{"formula": "reaction cyclo[C(CH2CH3)(Si)CHCHCHCH]* → (EtCp)* + Si* on Ni-terminated δ-Ni2Si(100) (axes b < a < c)", "xc": "harmonic transition-state theory on rev-vdW-DF2", "remark": "this method missed its lab check on barriers; the surface itself rearranges", "log10 of the backward rate constant in site⁻¹ s⁻¹ at 300 °C and unit coverages": 7.1}
{"formula": "gas-phase dissociation ZnMe(OSiH3)⁺ → ZnMe + SiH3O⁺ (rearranged)", "xc": "ωB97M-V//ωB97X-D3(BJ)", "remark": "not checked against measurements", "dissociation energy D_0 [eV]": 0.95}
{"formula": "oxygen atom adsorbed on the Si termination of CoSi₂(111)", "case": "O coverage 4.0 atoms/nm² (2 per cell), most weakly bound adatom at its most stable site, the rest staying adsorbed", "xc": "rev-vdW-DF2", "O local vibrational mode (LVM) frequency, lowest of three, host frozen [cm⁻¹]": 274, "second lowest of the three O normal-mode frequencies in a rigid host [cm⁻¹]": 451, "frequency ν of the stiffest of the three localized O modes with the host held fixed [cm⁻¹]": 484}
{"formula": "one Ru atom on free-standing graphene with a single C vacancy, at 2% biaxial tension", "xc": "rev-vdW-DF2 on r2SCAN+rVV10 geometries", "remark": "not checked against measurements; leaving the opening costs more", "penetration barrier through the sheet from the landing site [eV]": 3.33}
{"formula": "clean anatase TiO₂(101)", "case": "etch step *Ti + *OH + HCl(g) → *Ti-Cl + H2O(g) (HCl turning OH into H2O; once the site has reacted with 1 HCl), surface area of 1.16 nm² per cell", "xc": "r2SCAN+rVV10", "remark": "not checked against measurements", "binding energy of the reactant on the surface before reaction (negative if bound) [eV]": -0.74, "E_rxn, isolated reactants to isolated products [eV]": 0.06, "ΔE_rxn (separated reactants → adsorbed products, before desorption) [eV]": -0.70, "desorption energy of the product molecule [eV]": 0.76}
{"formula": "an isolated pair of neutral Li and Ar atoms", "case": "lowest electronic state found, relative to the separate atoms", "xc": "scalar-relativistic PBE0", "remark": "not checked against measurements", "E_int at R = 1.2 Å [eV]": 11.92, "E_int at R = 1.3 Å [eV]": 7.979, "E_int at R = 1.4 Å [eV]": 5.315, "E_int at R = 1.5 Å [eV]": 3.534, "E_int at R = 1.6 Å [eV]": 2.355, "E_int at R = 1.8 Å [eV]": 1.072}
{"formula": "(314̄0)-plane 180° domain wall of wz-MgS", "case": "kinked IDB*, kink spacing 3½ cells, migrating by kink motion, -3% biaxial strain perpendicular to the polar axis", "xc": "r2SCAN+rVV10", "remark": "not checked against measurements", "E_DW [mJ/m²]": 129.7, "Peierls energy barrier for one-step translation of the whole domain wall [mJ/m²]": 70.6, "critical field for barrierless motion of the entire domain wall at 0 K [MV/cm]": 27, "polarization jump across the domain wall [μC/cm2]": 123.0}
{"formula": "5-atom Pd cluster on the W(110) surface", "case": "most stable configuration found, no reaction with the surface", "xc": "PBEsol", "remark": "the same calculation in r2SCAN+rVV10 missed its lab check", "average adatom–adatom binding energy per atom of the cluster, isolated-adatom reference (positive = attractive) [eV]": 0.14, "adatom detachment energy (one atom, final state an isolated adatom) [eV]": 0.21, "energy per atom relative to the bulk metal [eV]": -0.72, "per-atom atomization energy of the supported cluster, to free atoms and the bare surface [eV]": 5.17, "E_frag (3 + 2 atoms, fragments adsorbed) [eV]": 0.29}
{"formula": "the reaction AlH2(MeCp)* → AlH2* + (MeCp)* on Al/Sc-terminated Al3Sc(111)", "xc": "harmonic transition-state theory on rev-vdW-DF2", "remark": "this method missed its lab check on barriers; DFT didn't follow the whole path", "log10 of the rate constant of the forward reaction in s⁻¹ at 200 °C": 10.4, "log10 of the rate constant of the forward reaction in s⁻¹ at 300 °C": 10.8, "log10 of the rate constant of the forward reaction in s⁻¹ at 400 °C": 11.1, "log10 of the backward rate constant in site⁻¹ s⁻¹ at 300 °C and unit coverages": 3.1, "log10 of the reactive sticking probability at 300 °C": 0.0}
{"formula": "bare Mo(110)", "case": "reaction GaMe3 → GaMe2* + Me* (GaMe3 = trimethylgallium) at a full inhibitor layer of butanethiol (bound by BuSH → C4H9S* + ½ H2; 5.9 per nm²), less one molecule per cell,, 1.54 nm² cell, gas at 10 Pa", "xc": "transition-state theory on rev-vdW-DF2//r2SCAN+rVV10", "remark": "not checked against measurements; from a constrained structure, not a true saddle; the product can fall back, so it assumes a further step that takes 1 s; the top may be a constrained point on the way into the layer; with estimated vibrations", "log10 of the net rate per site in s⁻¹ at 150 °C, ignoring competing reactions": -7.0, "log10 of the net rate per site in s⁻¹ at 250 °C, ignoring competing reactions": -8.3, "log10 of the net rate per site in s⁻¹ at 350 °C, ignoring competing reactions": -9.3}
{"formula": "free-standing (100) slab of monoclinic (P21/c) HfO₂ with 6 cation layers", "case": "surface loading of 3 H₂O for every 27 Å² of each face", "xc": "r2SCAN+rVV10", "remark": "not checked against measurements", "surface stress along the 5.18 Å cell edge (tensile positive) [N/m]": -0.95, "surface stress σ_s perpendicular to the 5.18 Å cell vector (negative if compressive) [N/m]": 0.64, "abs. shear surface stress (along the 5.18 Å cell axis) [N/m]": 0.07}
{"formula": "free pair of neutral oxygen and technetium atoms", "case": "for the lowest-energy unrestricted determinant found", "xc": "scalar-relativistic PBE0", "remark": "unlike r2SCAN's", "number of excess majority-spin electrons at a distance of 1.5 Å": 3}
{"formula": "a-GaZnO (Ga:Zn = 5:1)", "case": "Zn atom (neighbours O at 1.96, 1.97, 1.98 and 2.06 Å; H at 1.85 Å; nearest metal Ga at 2.96 Å; 1.85 Å from the defect) at an O vacancy holding one H (charge 0; as H on metal; the missing O was bonded to 2 Ga and 1 Zn; nearest metals Ga at 1.6 Å, Ga at 1.8 Å, Zn at 2.2 Å, Ga at 2.9 Å and Ga at 3.1 Å)", "xc": "LAK on r2SCAN geometries", "remark": "a learned potential made the glass; it may ionize in a larger cell; this form is never the stable one in HSE06", "N_s↑ − N_s↓ in the atom's PAW sphere [electrons]": 0.006, "p-electron spin moment of the atom within its PAW sphere [electrons]": 0.007, "d-orbital spin population in the atom's PAW sphere [electrons]": 0.007}
{"formula": "alpha-quartz silicon(IV) oxide", "case": "Hᵢ center, most stable configuration of each charge state", "xc": "DD-r2SCAN", "remark": "not checked against measurements", "(1+/1-) charge transition level above the VBM [eV]": 6.89, "pressure derivative of the (+1/-1) level position above the valence-band maximum [meV/GPa]": 61, "pressure dependence of the (+1/-1) level depth below E_C, d(E_C − E_T)/dP [meV/GPa]": 68}
{"formula": "bare TiSi₂ (C54) (001)", "case": "MoO2Cl2 adsorbed on a full inhibitor layer of butanethiol (bound by BuSH → C4H9S* + H*; 5.1 per nm²), A = 1.57 nm² per cell", "xc": "transition-state theory on r2SCAN+rVV10", "remark": "not checked against measurements; the slab has a lower form; with estimated vibrations", "activation energy of non-dissociative desorption at 400 °C (Arrhenius) [eV]": 0.54, "log10 A (s⁻¹), molecular desorption, 400 °C": 16.4, "log10 of the rate constant for non-dissociative desorption in s⁻¹ at 250 °C": 11.2, "log10 of the rate constant for non-dissociative desorption in s⁻¹ at 400 °C": 12.4, "log10 of the rate constant for non-dissociative desorption in s⁻¹ at 550 °C": 13.1}
{"formula": "porous organosilica glass (SiCOH) with Me/Si = 2/3 (simulation cell: Si₂₇C₁₈O₄₅H₅₄)", "case": "reaction Si-O + HBr → Si-Br + H-O of one molecule with one Si-O bond, single site chosen for a low-energy transition state: bond length 1.64 Å, Si under attack with 3 O and 1 C neighbors, departing O with 2 Si neighbors and a bond angle of 133°", "xc": "rev-vdW-DF2 on r2SCAN+rVV10 geometries", "remark": "barely checked against measurements; the glass is a bond-switching model; probably about 0.2 eV too low, to judge by coupled cluster on molecules", "transition-state energy relative to the gas-phase molecule and pristine glass [eV]": 0.79, "activation energy relative to the molecule's lowest-energy state next to the bond [eV]": 1.18}
{"formula": "the gas-phase dissociation CHF2O → HCOF + F", "case": "parent molecule: difluoromethoxy radical", "xc": "CCSD(T)//ωB97X-D3(BJ)", "remark": "not checked against measurements", "ΔE_diss(0 K) [eV]": 1.03}
{"formula": "a-InGaO (In:Ga = 1:1)", "case": "In atom (neighbours O at 2.04, 2.07, 2.10, 2.16 and 2.27 Å; nearest metal In at 3.09 Å; 3.1 Å from the defect) at interstitial H (charge +1; as a hydroxyl; nearest metals Ga at 2.4 Å, In at 2.7 Å, Ga at 2.8 Å, In at 2.9 Å and In at 3.1 Å)", "xc": "r2SCAN ΔSCF", "remark": "not checked against measurements; a learned potential made the glass; includes a lasting rearrangement of the glass; without the cell's charged background, about 0.2 eV higher per unit of positive charge", "In 3d core-level binding energy shift relative to the In average in the defect-free film [eV]": 0.53}
{"formula": "surface reaction SiH₄(ads) + Cl(ads) → SiH₃(ads) + HCl(ads) on Si/Ti-terminated Ti₅Si₃(0001)", "xc": "harmonic transition-state theory on rev-vdW-DF2", "remark": "this method missed its lab check on barriers; the program warned about an electronic state", "log10 k_fwd (s⁻¹ per site, unit coverages) at 200 °C": -18.6, "log10 k_fwd (s⁻¹ per site, unit coverages) at 300 °C": -12.8, "log10 k_fwd (s⁻¹ per site, unit coverages) at 400 °C": -8.8, "log10 of the backward rate constant in site⁻¹ s⁻¹ at 300 °C and unit coverages": 8.8}
{"formula": "the reaction SiH2Cl2* → SiH2Cl* + Cl* on Co(0001)", "xc": "RPBE//rev-vdW-DF2", "remark": "it probably has a faster way to split; only an estimate, as no saddle converged; a reactant or product has no intact minimum", "TS energy vs. gas-phase reactant [eV]": 0.11}
{"formula": "clean RuAl(110) slab", "case": "surface Ru atom (bonded to H, 6 Al and 4 Ru, and to S of the adsorbate; 0.2 Å above the adsorbate-free surface's top heavy atom) beside reacted EtSH (split into C2H5S (on Ru) and H (on Ru)), surface coverage 1.00 nm⁻²", "xc": "RPBE ΔSCF on r2SCAN+rVV10 geometries", "remark": "its lab check passed, but had no case like this; its calibration, in a metal, may not carry over; other products may be lower", "Fermi-referenced Ru 3d5/2 XPS binding energy calibrated to a single measured peak [eV]": 279.13}
{"formula": "amorphous mixed oxide of indium, gallium and zinc in the atomic proportions 2:1:1", "case": "O atom (bonded to 2 In, 1 Ga and 1 Zn; 2.81 Å from the defect) at interstitial H (charge +1; as a hydroxyl; nearest metals In at 2.6 Å, Ga at 2.6 Å, In at 2.6 Å, Ga at 2.6 Å and In at 2.9 Å)", "xc": "LAK on r2SCAN geometries", "remark": "such values missed their lab check; a learned potential made the glass; includes a lasting rearrangement of the glass", "¹⁷O C_Q [MHz]": -1.66}
{"formula": "gaseous Al(NCO)3", "case": "name: tris(isocyanato)aluminium", "xc": "binary-encounter-Bethe (BEB) theory on Hartree-Fock orbitals with an ωB97M-V threshold", "remark": "not checked against measurements", "total EI cross section (100 eV) [Å²]": 13.6, "total EI cross section (200 eV) [Å²]": 11.7, "total EI cross section (500 eV) [Å²]": 7.28, "total EI cross section (1000 eV) [Å²]": 4.52}
{"formula": "free pair of neutral beryllium and nickel atoms", "case": "lowest-energy state found, classical scattering from the repulsive branch, as a function of c.m. collision energy", "xc": "scalar-relativistic LDA", "remark": "not checked against measurements", "transport cross section at 100 eV [Å²]": 1.59, "transport cross section at 300 eV [Å²]": 0.881, "transport cross section at 1000 eV [Å²]": 0.374, "transport cross section at 3000 eV [Å²]": 0.149}